Calculated properties

compound; space group; case; theory; remark; result; lab value
TaRu₃O₈; No. 148; -; PBEsol; -; lowest zone-centre optic mode frequency (negative when imaginary) -80.68 cm⁻¹; -
LaAu₂CdGa₂; No. 164; +1.5% uniaxial strain along [0001]; MACE-MPA-0 (machine-learned potential); -; "E(ε) − E(0) 0.981 meV per atom; tension-positive uniaxial stress 0.947 GPa"; -
WMo2ReS8; -; sheet, +2% uniaxial strain along a shortest lattice vector, other dimensions held; PBEsol; -; "density of states within about 0.2 eV of the Fermi energy 0.479 states/eV per atom; E(ε) − E(0) 0.903 meV per atom; 2D uniaxial stress σ (positive in tension) 0.909 N/m"; -
LaNiPtSn₂; No. 129; -; vdW-DF; -; calculated electronic band gap 0.00 eV; -
alpha-Zn3P2; P42/nmc; at 10 GPa; r2SCAN; -; "lattice parameter a 7.758 Å; cell length c 10.92 Å; ρ_calc 5.217 g/cc; avg. NN distance rNN 2.284 Å; min. Zn–1NN distance 2.267 Å; longest center-to-vertex distance in the Zn coordination polyhedron 2.476 Å"; "Zn3P2 (P42/nmc) at ambient pressure: density 4.54 g/cm³ (300 K, X-ray); Zn3P2 (tetragonal, P42/nmc) at ambient pressure: a = 8.097, c = 11.45 Å"
LiLa2AgO2Se2; P-4m2; on the lattice of LiLa2AgO2S2; DSH; -; calculated Eg^dir 3.664 eV; -
ScAl₆GaP₈; No. 156; -; HSE06; -; formation energy per atom -0.73 eV atom⁻¹; -
TiMnFePt; No. 216; +2.25% biaxial strain in the (001) plane; MACE-MPA-0 (machine-learned potential); -; cell volume per atom 14.4 Å³/atom; -
Ni₂AgCu₅; No. 12; +1% biaxial strain in the (010) plane; PBEsol; -; "largest atomic spin magnetic moment 0.052 Bohr magnetons; average in-plane stress (tensile positive) 2.759 GPa"; -
SrNiGe₂; No. 63; -; r2SCAN; -; density of states within about 0.2 eV of the Fermi energy 0.492 states/eV per atom; -
W₃MoO₁₂; No. 107; +2.4% uniaxial strain along [100]; PBE0; -; "photon energy at which the absorption coefficient reaches 10 μm⁻¹ 3.153 eV; R(589 nm) 18.52 %; refractive index at a wavelength of 589 nm 2.511; refractive index at a wavelength of 193 nm 2.229; absorption index k at 193 nm 1.620"; -
MgNi₂O₃; No. 71; -; HSE06; not the ground state; calculated electronic band gap 3.54 eV; -